Computed values

At the r2SCAN-D4//ωB97X-D3(BJ) level, the gas-phase electron-impact dissociative ionization IrF3(OH) + e⁻ → OH⁺ + IrF3 + 2e⁻ (remark: not checked against measurements) shows a thermochemical threshold energy at 0 K of 16.57 eV.
According to r2SCAN-D4//ωB97X-D3(BJ), the gas-phase dissociative ionization e⁻ + AsH(NHMe)2 → AsH(NHMe) + NHMe⁺ (rearranged) + 2 e⁻ (remark: not checked against measurements) has a thermochemical threshold energy at 0 K of 8.53 eV.
At the PBE0-D3(BJ)//ωB97X-D3(BJ) level, the reaction GeF3(OH)(g) + e⁻ → GeF2(OH)(g) + F⁻(g) (remark: not checked against measurements) shows a thermochemical threshold energy at 0 K of 1.93 eV.
At the r2SCAN-D4//ωB97X-D3(BJ) level, dissociative electron ionisation of an isolated AlOI molecule giving neutral AlO, I⁺ and 2 outgoing electrons (remark: not checked against measurements) shows a thermochemical threshold energy at 0 K of 13.33 eV.